DFT results

| Crystal | Symmetry | Method | Volume [Å³ per atom] |
|---|---|---|---|
| Cd2SiGeP3Sb | P1 | DFT-HSE06 | 24 |